Within ωB97X-D3(BJ), gaseous W(CO)5(NMe3)⁺ (doublet, cation of: pentacarbonyl(trimethylamine)tungsten) is found to have a Hirshfeld charge on W of 0.17 e, a minimum Hirshfeld fragment charge of one carbonyl ligand of 0.08 e, a highest Hirshfeld charge on any carbonyl ligand of 0.10 e, a trimethylamine ligand Hirshfeld charge of 0.38 e, a Hirshfeld spin population ρ_spin(W) of 0.63 and a lowest Hirshfeld spin population among the carbonyl ligands of 0.06.